Simulation summary

| crystal | space group | theory | result |
|---|---|---|---|
| V5Ge3B | P63/mcm | DFT-r2SCAN | density of states at the Fermi level 0.46 per eV per atom |
| BaRhPuO6 | P-31c | DFT-r2SCAN | ΔHf -2.24 eV atom⁻¹ |